DFT results

r2SCAN+D3(BJ) gives a nanosheet of HS2Ta in R3m, rhombohedral (1L) an ionization energy of 6.90 eV. DFT-PBEsol gives a neutral Cu vacancy in PdNiCu in I4mm (27-atom cell) (remark: doubtful) a net spin magnetisation per cell of 6.562 Bohr magnetons.